Simulation summary

ScGa3O6 [R3]
functional: MACE-MPA-0+D3(BJ) (machine-learned potential)
lowest zone-center optical phonon frequency (negative if imaginary): 154.4 cm^-1